When a surface Ru atom (bonded to 9 Ru, and to As of the adsorbate; 0.1 Å above the adsorbate-free surface's top heavy atom) beside intact adsorbed AsH3 on clean Ru(0001) surface (coverage 0.99 × 10¹⁴ cm⁻²) is calculated with PBEsol ΔSCF on r²SCAN+rVV10 geometries (remark: its lab check passed, but had no case like this; at best metastable, as a reacted form is lower), the core-level Ru 3d5/2 binding energy (from the Fermi level, calibrated to one measured line) is 279.73 eV and the core-level Ru 3d5/2 binding-energy shift (relative to the substrate's own line) is -0.26 eV. We ran RPBE ΔSCF on r²SCAN+rVV10 geometries on a surface Ru atom (bonded to 6 Al and 4 Ru, and to Br of the adsorbate; 0.1 Å above the adsorbate-free surface's top heavy atom; one of 2 alike) beside reacted HBr (split into Br (on Al and Ru) and H (on Ru)) on clean RuAl(110) (coverage 1.00 × 10¹⁴ cm⁻²) (remark: its lab check passed, but had no case like this; its calibration, in a metal, may not carry over; other products may be lower) and found that its core-level Ru 3d5/2 binding energy (from the Fermi level, calibrated to one measured line) is 278.72 eV.